Computed values

r2SCAN predicts that Y3AuAl3 in No. 12 has a mean atoms-in-molecules (AIM) charge on Y of 1.56 e, a mean atoms-in-molecules (AIM) charge on Au of -2.76 e and a mean atoms-in-molecules (AIM) charge on Al of -0.64 e.
r2SCAN gives HfCrRh14 in P4/mmm a mean atoms-in-molecules (AIM) charge on Hf of 1.76 e, a mean atoms-in-molecules (AIM) charge on Cr of 1.02 e and a mean atoms-in-molecules (AIM) charge on Rh of -0.20 e.
r2SCAN+rVV10 predicts that C11H9ClN2O2 in P-1 has a mean atoms-in-molecules (AIM) charge on C of 0.33 e, a mean atoms-in-molecules (AIM) charge on H of 0.19 e, a mean atoms-in-molecules (AIM) charge on O of -1.22 e, a mean atoms-in-molecules (AIM) charge on N of -1.32 e and a mean atoms-in-molecules (AIM) charge on Cl of -0.27 e.
r2SCAN gives Hf2Ni2Rh4C in No. 139 a mean atoms-in-molecules (AIM) charge on Hf of 1.79 e, a mean atoms-in-molecules (AIM) charge on Ni of -0.14 e, a mean atoms-in-molecules (AIM) charge on Rh of -0.65 e and a mean atoms-in-molecules (AIM) charge on C of -0.72 e.
r2SCAN+rVV10 gives Cs2LiTlBr5 in No. 36 a mean atoms-in-molecules (AIM) charge on Cs of 0.84 e, a mean atoms-in-molecules (AIM) charge on Li of 0.92 e, a mean atoms-in-molecules (AIM) charge on Tl of 0.85 e and a mean atoms-in-molecules (AIM) charge on Br of -0.69 e.
r2SCAN gives Hf2PtAg3 in P4mm a mean atoms-in-molecules (AIM) charge on Hf of 1.71 e, a mean atoms-in-molecules (AIM) charge on Pt of -1.41 e and a mean atoms-in-molecules (AIM) charge on Ag of -0.67 e.
r2SCAN gives Sc2CrFeSi2C in No. 8 a mean atoms-in-molecules (AIM) charge on Sc of 1.63 e, a mean atoms-in-molecules (AIM) charge on Cr of 0.55 e, a mean atoms-in-molecules (AIM) charge on Fe of -0.13 e, a mean atoms-in-molecules (AIM) charge on Si of -1.00 e and a mean atoms-in-molecules (AIM) charge on C of -1.67 e.
r2SCAN predicts that SrCaBiAmO6 in No. 2 has a mean atoms-in-molecules (AIM) charge on Sr of 1.61 e, a mean atoms-in-molecules (AIM) charge on Ca of 1.61 e, a mean atoms-in-molecules (AIM) charge on Bi of 1.98 e, a mean atoms-in-molecules (AIM) charge on Am of 2.37 e and a mean atoms-in-molecules (AIM) charge on O of -1.26 e.
r2SCAN predicts that Ti8Sb in No. 139 has a mean atoms-in-molecules (AIM) charge on Ti of 0.23 e and a mean atoms-in-molecules (AIM) charge on Sb of -1.68 e.
r2SCAN gives TaSbO5 in P21/m a mean atoms-in-molecules (AIM) charge on Ta of 3.13 e, a mean atoms-in-molecules (AIM) charge on Sb of 3.02 e and a mean atoms-in-molecules (AIM) charge on O of -1.23 e.
r2SCAN+rVV10 predicts that CaPaCl6 in No. 148 has a mean atoms-in-molecules (AIM) charge on Ca of 1.62 e, a mean atoms-in-molecules (AIM) charge on Pa of 2.52 e and a mean atoms-in-molecules (AIM) charge on Cl of -0.69 e.
r2SCAN gives beta-NaCaAlF6 a mean atoms-in-molecules (AIM) charge on Na of 0.91 e, a mean atoms-in-molecules (AIM) charge on Ca of 1.71 e, a mean atoms-in-molecules (AIM) charge on Al of 2.64 e and a mean atoms-in-molecules (AIM) charge on F of -0.88 e.